RbYTe2 (P63/mmc) was studied in hybrid DFT (HSE06), where its calculated minimum direct band gap equals 2.91 eV.

Ag2SnCl6 (Pnnm) was studied in hybrid DFT (HSE06), where its volume per atom equals 27 Å³ per atom.

Within DFT (r2SCAN), LaMnN3 (C2/m) is found to have a volume per atom of 14 Å³ per atom.

Y2V2O7 (P-1) was studied in r2SCAN+U (remark: the magnetic order is undecided), where its maximum magnetic moment on an individual atom equals 1.29 Bohr magnetons and its μ_0M equals 0.15 T.

Sr2SiO3Cl2 (I4/m) was studied in DFT (r2SCAN), where its magnetic moment equals 0.0 μB/atom.

Within phonons at Γ and the response to a field (r2SCAN), stannite Cu2ZnSiTe4 (I-42m) is found to have a static dielectric constant ε_s (AMSET input) of 12.9 and an effective polar-optical-phonon (POP) energy of 24 meV.

Within hybrid DFT (HSE06), ScAsS (Pnma) is found to have a calculated band gap E_g of 0.0 eV.

Within DFT (r2SCAN), FeCo3Al2 (P-3m1) is found to have a formation energy from the elements of -0.4 eV/atom.

TlTeI3 (P1) was studied in HSE06, with r2SCAN's spin-orbit correction, where its calculated photodiode E_g equals 2.14 eV.

CaPtAl6 (P4/mmm) was studied in DFT (r2SCAN), where its volume per atom equals 19 Å³ per atom.

Mn2FeAl3 (P4/mmm) was studied in r2SCAN, from the optical spectrum, where its ω_p,intra equals 3.80 eV.

MnPt2Se6 (P-31m) was studied in r2SCAN with the gap of HSE06, with independent particles, where its film k at 365 nm equals 2.47 and its thin-film refractive index (n) at λ = 365 nm equals 2.41.

The (0001) surface of molybdenum dinitride (MoN2) (P-6m2) was studied in DFT (r2SCAN), where its E_surf equals 2.0 J/m².

ZnN4H8Cl2 (C2/m) was studied in HSE06 with spin-orbit coupling, where its calculated band gap E_g equals 6.4 eV.

Co3Sb4O6F6 (R3) was studied in r2SCAN+U+rVV10, where its magnetic moment equals 0.0 μB/atom.

Within Meep, on r2SCAN+rVV10 with the gap of HSE06, HgCd2Te3 (Cc) is found to have an efficiency η of a metalens zone (λ = 633 nm) of 18.6 %.